## monoclinic NbO₁₀Ta₂V (Pm)
PET-OMat-S (machine-learned potential) results
remark: doubtful: the cell and its end members may not have kept one structure
energy of mixing from TaNbO5 and TaVO5 in the Pmc21 structure: 7.783 meV/atom